Calculated properties

* NaPrS2 (#166): r2SCAN+rVV10 magnetic moment 0.50 μB/atom
* In2PAs (I212121): r²SCAN lattice parameter a 6.011 Å, unit-cell edge length b 6.013 Å, c-axis length 23.98 Å
* VMo3Ga2C2 (#156), neutral Ga-on-vanadium antisite, 32-atom cell, chemical potentials of the pure elements: GGA-PBEsol E_form 2.75 eV
* ScIn2GaN4 (Cm), (010) surface, 8.0 Å film: HSE (remark: doubtful: the k-mesh, or the interpolation on it, may be too coarse) ionization energy 4.61 eV
* Rb2MgZn2Se4 (#12): HSE calculated minimum vertical band gap 2.936 eV
* La2FeSnO6(11-20) surface (#148), thickness t = 5.8 Å: HSEsol (remark: not the ground state) max. atomic spin moment m_s 3.906 Bohr magnetons
* SrPdPb3 (#42): r2SCAN+SOC average DOS within approximately ±0.4 eV of the Fermi level 0.353 states/eV per atom
* BaCa4Zn (#123): LDA average DOS within approximately ±0.2 eV of the Fermi level 1.358 states/eV per atom
* hcp Co, substitutional Ge dopant, Ge doping level: 6.25%: GGA-PBEsol lattice parameter a 2.463 Å, c-axis length 3.994 Å, mean distance between the dopant and its 12 nearest neighbours 2.486 Å, change in cell volume per atom 1.242 %
* LiMg3Rh4Zn4 (#8): HSE calculated band gap E_g 0.00 eV
* ZrReSe4 (#12): rVV10 bulk modulus B 41 GPa
* La10Ge3As3 (#189), Pb substitutional on Ge, 1-in-6 replacement: r²SCAN average DOS within approximately ±0.4 eV of the Fermi level 0.914 states/eV per atom
* Al3PAsSb (P1), Ti substituting for Al (site 6 of 6), 1 in 24: DD-r2SCANH calculated largest gap near E_F 1.353 eV, calculated highest occupied to lowest unoccupied eigenvalue gap 1.353 eV, net μ_spin per cell 1 Bohr magnetons, max. atomic spin moment m_s 0.899 Bohr magnetons
* RbSrCl2Br(100) surface (#127), thickness t = 11.4 Å: MVS ionization energy 7.15 eV
* Ba2SeTe(110) surface (#123), thickness t = 13.5 Å: r²SCAN ionization energy 4.53 eV
* Co2SiGe3 (#224): SOGGA11 average DOS within approximately ±0.4 eV of the Fermi level 0.546 states/eV per atom, formation energy referenced to the Fm-3m phases of CoSi2 and CoGe2 28.43 meV/atom
* HfZrTa2Se8 (#12), freestanding sheet, thickness 1 layer: optB88-vdW (remark: doubtful: it includes the strain energy of another functional's geometry) formation energy per atom -1.02 eV/atom
* ZrCu3 (P63/mmc), (0001) surface, 8.4 Å film: r²SCAN E_vac − E_F 4.27 eV
* BaAuIn3 (#107), neutral In monovacancy (4-fold site), periodic cell with 25 atoms: r²SCAN mean outward relaxation of the nearest neighbours around the defect 0.070 Å, maximum atomic displacement in the host lattice 0.214 Å
* NbSe2 (#194), Hf substitutional on Nb (site 1 of 2), 1-in-12 replacement: HSE03 average DOS within approximately ±0.4 eV of the Fermi level 0.537 states/eV per atom
* CaRhIrSn2(100) surface (#129), thickness t = 8.8 Å: vdW-DF3-opt1 average DOS within approximately ±0.2 eV of the Fermi level 0.525 states/eV per atom
* WSTe (P-6m2), neutral W vacancy (next to 6 S), 24-atom cell: r2SCAN+D3(BJ) mean outward relaxation of the nearest neighbours around the defect 0.082 Å, maximum atomic displacement in the host lattice 0.121 Å
* La4Ru4AlGa (C2): MACE-MPA-0 (machine-learned potential) polycrystalline transverse sound velocity 1.565 km s⁻¹, Debye temperature (elastic) 187.8 K
* rock-salt SnTe, Fe substitutional on Sn, 1-in-16 replacement: N12 (remark: doubtful: it includes the strain energy of another functional's geometry) substitutional energy 1.96 eV